Simulation summary

We ran r²SCAN+rVV10 on tetragonal (P42/nmc) ZrO2 with Al on 6.25% of the cation sites, compensating vacancies on 1.56% of the O sites and uncompensated vacancies on 1.56% of the O sites (stress-free, one quasi-random Zr30Al2O62 cell) (remark: not checked against measurements) and found that its mean optical permittivity is 5.19.
We ran binary-encounter-Bethe (BEB) theory on Hartree-Fock orbitals with an ωB97M-V threshold on gaseous HfCl(OH)3 (name: chlorotrihydroxohafnium) (remark: not checked against measurements; Hartree-Fock's electronic state may differ from DFT's) and found that its electron-impact ionization rate coefficient (Maxwellian electrons, kT = 2 eV) is 1.8e-16 m³/s, its electron-impact ionization rate coefficient (Maxwellian electrons, kT = 3 eV) is 1.8e-15 m³/s, its electron-impact ionization rate coefficient (Maxwellian electrons, kT = 5 eV) is 1.3e-14 m³/s and its electron-impact ionization rate coefficient (Maxwellian electrons, kT = 10 eV) is 7.5e-14 m³/s.
We ran RPBE on diffusion of interstitial boron in Ta (elemental tantalum) in Im-3m, cubic (path: the lowest for long-range travel) (remark: the same calculation in PBEsol missed its lab check) and found that its lowest principal value of the saddle's elastic dipole less the ground state's orientation average (positive if it expands the crystal) is -7.4 eV, its middle principal value of the saddle's elastic dipole less the ground state's orientation average (positive if it expands the crystal) is 3.9 eV and its highest principal value of the saddle's elastic dipole less the ground state's orientation average (positive if it expands the crystal) is 3.9 eV.
When the gas-phase protolysis Ir(C2H4)2Cp + CH3OH → Ir(C2H4)2(CH3O) + CpH is calculated with transition-state theory with Eckart tunneling on ωB97M-V//ωB97X-D3(BJ) (remark: this method missed its lab check on rates), the log10 of the rate constant in cm³ molecule⁻¹ s⁻¹ (100 °C, high-pressure limit) is -36.3, the log10 of the rate constant in cm³ molecule⁻¹ s⁻¹ (200 °C, high-pressure limit) is -30.5, the log10 of the rate constant in cm³ molecule⁻¹ s⁻¹ (300 °C, high-pressure limit) is -27.3 and the log10 of the rate constant in cm³ molecule⁻¹ s⁻¹ (400 °C, high-pressure limit) is -25.4.
When substitutional N on an O site with added H near the amorphous HfO2/amorphous In3GaZn2O8 interface (in the amorphous In3GaZn2O8, 6.4 Å away from interface 1) is calculated with r2SCAN (remark: one site in one model; includes a wider rearrangement of the stack; the passivant doesn't stay bonded at the defect; not checked against measurements), the binding energy (positive if bound) relative to interstitial H 6.3 Å into the amorphous In3GaZn2O8 (Fermi level at the VBM of amorphous In3GaZn2O8) is 0.44 eV.
We ran LAK on r²SCAN geometries on an O atom (bonded to 1 In, 1 Ga and 1 Zn at 1.87 to 2.10 Å) in amorphous mixed oxide of indium, gallium and zinc in the atomic proportions 1:1:4 (melt-quench model no. 1, without defects) (remark: such values missed their lab check; a learned potential made the glass) and found that its quadrupole coupling C_Q of ¹⁷O is 5.07 MHz.
We ran r²SCAN on r²SCAN+rVV10 geometries on an O atom (in a molecule with no bond to the surface; bonded to H and C; donating an H bond to O) of intact adsorbed HCOOH on TMS-functionalized α-cristobalite SiO2(101) with 2.4 O-TMS and 2.4 OH per nm² (at a coverage of 0.61/nm²) (remark: one of several forms of this termination; at best metastable, as a reacted form is lower) and found that its Bader charge of O (ground state) is -1.24 e, its Bader charge of O (with the core hole, counting its charge) is -0.74 e and its adsorbate's gain of Bader electrons with the core hole (which overstates the charge transfer) is 0.12.
When a single O-for-Co substitution 3.0 Å under the mixed Co–Si termination of CoSi(100) (optimized geometry has O off its nominal site) is calculated with r²SCAN+rVV10 on rescaled rev-vdW-DF2 geometries (remark: the same calculation in rev-vdW-DF2 missed its lab check on pure metals; the slab may have a lower magnetic state; run without spin, though it may be magnetic), the segregation energy (from the like site 4.3 Å deep, negative if this site is favored) is -0.45 eV.
We ran TASK on r²SCAN geometries on the F-43m phase of InAs with Te-for-As substitution at 6.25% of the As positions (doping level 1.1×10²¹ cm⁻³) (neutral dopant repeated periodically, cell clamped at the dopant-free r2SCAN+rVV10 lattice, SO coupling ignored) (remark: not checked against measurements) and found that its shift of the valence band edge on doping (aligned at the host's cores) is -0.102 eV, its spectral weight kept by the valence band edge is 99 %, its share of the valence band edge on Te is 4.9 %, its shift of the conduction band edge on doping (aligned at the host's cores) is -0.048 eV, its spectral weight kept by the conduction band edge is 99 % and its share of the conduction band edge on Te is 2.0 %.
We ran DD-r²SCAN on a substitutional beryllium impurity at the indium site (BeIn) in bixbyite diindium trioxide (ground-state structure at each charge state q) (remark: not checked against measurements) and found that its lowest principal value of the elastic dipole (positive if it expands the crystal) (charge -1, Fermi level at the valence band top) is -11.9 eV, its middle principal value of the elastic dipole (positive if it expands the crystal) (charge -1, Fermi level at the valence band top) is -6.4 eV and its highest principal value of the elastic dipole (positive if it expands the crystal) (charge -1, Fermi level at the valence band top) is -1.7 eV.
When a Ga atom (with a share of the trapped electrons; neighbours O at 1.89, 1.91 and 1.95 Å; nearest metal Ga at 2.48 Å; 3.94 Å from the defect) at interstitial H (charge -1; as a hydroxyl; nearest metals Ga at 2.3 Å, Zn at 2.4 Å, Ga at 2.5 Å, Ga at 2.6 Å and Ga at 2.7 Å) in Ga-Zn-O in the amorphous phase (Ga:Zn at. ratio 5:1) is calculated with LAK on r²SCAN geometries (remark: such values missed their lab check; a learned potential made the glass; metals trap two of the electrons, and in HSE06 such forms are almost never as stable as charge +1; includes a lasting rearrangement of the glass), the quadrupole coupling C_Q of ⁷¹Ga is -25.9 MHz and the field-gradient asymmetry η is 0.38.
When Hf0.5Zr0.5O2:Yb (Pca2₁, 6.25% cation-site substitution, 1.56% of O sites vacant for charge balance) (stress-free, single Hf15Zr15Yb2O63 special quasirandom structure, collective polarization reversal through the Pbcm intermediate with oxygen crossing the cation planes) is calculated with LDA (remark: the same calculation in r2SCAN+rVV10 missed its lab check; real films switch at far lower fields), the intrinsic coercive field from the path's steepest slope (forward) is 18.4 MV/cm and the intrinsic coercive field from the path's steepest slope (backward) is 16.5 MV/cm.
When an O atom (neighbours Zn at 1.89 Å (which has 4 O), Zn at 1.94 Å (4 O), Zn at 1.98 Å (4 O), Zn at 2.08 Å (4 O)) in In-Zn-O in the amorphous phase (In:Zn at. ratio 1:3) (sample 2, generated by quenching, no defect introduced, smeared by 1 eV, energy axis anchored to the peak position measured for ZnO) is calculated with r²SCAN with half a core hole (remark: such values missed their lab check; a learned potential made the glass), the onset of the O K-edge absorption (where the cross-section reaches 0.25 Mb) is 532.13 eV, the centroid of the O K-edge absorption (over 528 to 548 eV) is 538.96 eV, the peak energy of the O K-edge absorption (1st of 3 peaks) is 534.9 eV, the peak energy of the O K-edge absorption (2nd of 3 peaks) is 537.7 eV and the peak energy of the O K-edge absorption (3rd of 3 peaks) is 544.8 eV.
We ran LAK on kingstonite (Rh3S4) in C2/m, monoclinic (crystal structure from r2SCAN, cell edges c, a, b in order of increasing length) and found that its product ρλ of resistivity and mean free path (constant mean free path, from the conductivity's mean over directions) is 67.3 ×10⁻¹⁶ Ω m².
We ran ωB97X-D3(BJ) on the gas-phase reaction Al(CH3CH(CH3)O)(CH3)2 + cyclo[OSiH2OSiH2OSiH2] → Al(OSiH2OSiH2OSiH2CH3)(CH3CH(CH3)O)(CH3) (second reactant: a molecular model of a siloxane ring of three Si; surface modeled: silica) (remark: the new group bends back onto the metal, which a surface may not allow) and found that its reaction entropy at 298 K and 1 bar is -194.2 J/(mol K) and its zero-point contribution to the reaction enthalpy is 7.7 kJ/mol.
When H2 adsorbed on amorphous WO3 with 4.1 OH per nm² (a model of tungsten's native oxide), carrying the product of Mo(CO)6 → Mo(CO)5* + CO (surface cell area 1.46 nm²) is calculated with transition-state theory on rev-vdW-DF2//r²SCAN+rVV10 (remark: not checked against measurements; one patch of a glass that a learned potential made; the precursor's own reaction is doubtful), the Arrhenius activation energy of molecular desorption (250 °C) is 0.02 eV, the log10 of the rate constant of molecular desorption in s⁻¹ (150 °C) is 12.6, the log10 of the rate constant of molecular desorption in s⁻¹ (250 °C) is 12.6, the log10 of the rate constant of molecular desorption in s⁻¹ (350 °C) is 12.6 and the log10 of the rate constant of molecular desorption in s⁻¹ (450 °C) is 12.6.
When the band of the torsion of OH bonded to Hf (mixed with the Hf-O stretch of OH bonded to Hf; one mode per cell) at the reacting site before the step OH* + CF3COOH → O2CCF3* + H2O on hydroxylated m-HfO2(-111) surface (OH coverage: 2.3 nm⁻² terminal, 2.3 nm⁻² bridging) (1.3 nm² surface cell) is calculated with r²SCAN+rVV10 (remark: such values missed their lab check in r2SCAN+rVV10), the harmonic wavenumber is 533 cm-1.
We ran r2SCAN on an O atom (bonded to 1 In, 1 Ga and 1 Zn; 2.45 Å from the defect) at interstitial H (charge -1; as H on metal; nearest metals Zn at 1.6 Å, In at 2.1 Å, Ga at 2.4 Å, Ga at 3.1 Å and Ga at 3.2 Å) in amorphous mixed oxide of indium, gallium and zinc in the atomic proportions 1:3:2 (remark: not checked against measurements; a learned potential made the glass; usually not the lowest form at this charge; includes a lasting rearrangement of the glass; without the cell's charged background, about 0.2 eV higher per unit of positive charge; with the core hole its sign may differ) and found that its initial-state O 1s binding-energy shift (relative to its element's mean in the defect-free film) is -0.13 eV and its initial-state O 1s binding-energy shift (relative to the same atom without the defect) is -0.22 eV.
We ran r²SCAN+rVV10 on MoCl5 adsorbed on a full inhibitor layer of trimethoxy(propyl)silane (bound by Si(nPr)(OMe)3 → SiC6H15O3* + ½ H2; 1.8 per nm²) on clean (111) surface of platinum (surface cell area 1.67 nm²) (remark: not checked against measurements; it binds more strongly between the inhibitors; the adsorbed precursor is ionized, so this holds only at about one per cell) and found that its molecular adsorption energy (negative if bound) is -1.53 eV.
When AlN with dual cation substitution by Zn (25%) and V (12.5%) in the layered-hexagonal (h-BN-type) phase, layers held planar (σ = 0, single SQS configuration, Al30Zn12V6N48) is calculated with LDA (remark: not checked against measurements), the lattice constant a is 3.290 Å and the lattice constant c is 4.265 Å.
We ran harmonic transition-state theory on optB88-vdW//rev-vdW-DF2 on the surface reaction Al(C2H5)3Cl(ads) + CoCl(ads) → Al(C2H5)2Cl(ads) + Co(C2H5)Cl(ads) on Al/Co-terminated CoAl(110) (remark: the same calculation in rev-vdW-DF2 missed its lab check on barriers; the program warned about an electronic state; the path may rise further; the barrier may be far too high, as the path may not begin at the reactant's lowest pose; only an estimate, as no saddle converged; further bonds break past the saddle) and found that its log10 of the forward rate constant in s⁻¹ (200 °C, per site at unit coverages) is 4.4, its log10 of the forward rate constant in s⁻¹ (300 °C, per site at unit coverages) is 6.2, its log10 of the forward rate constant in s⁻¹ (400 °C, per site at unit coverages) is 7.6 and its log10 of the backward rate constant in s⁻¹ (300 °C, per site at unit coverages) is -0.8.
We ran optB88-vdW//rev-vdW-DF2 on the elementary step SiHF* + * → SiF* + H* on Mo(321) (remark: the same calculation in rev-vdW-DF2 missed its lab check) and found that its activation barrier from the adsorbed reactant is 0.04 eV.
When gaseous V(OMe)2⁻ (triplet, anion of: dimethoxovanadium) is calculated with B2GP-PLYP-D3(BJ)//ωB97X-D3(BJ) (remark: spin-contaminated), the electronic energy of the quintet relative to the triplet is 0.38 eV.
When gaseous CuF(vtms) (name: fluoro(vinyltrimethylsilane)copper) is calculated with ωB97M-V//ωB97X-D3(BJ), the change in the cation's energy on relaxing from the neutral's geometry (the cation is rearranged) is -0.52 eV and the change in the anion's energy on relaxing from the neutral's geometry is -0.40 eV.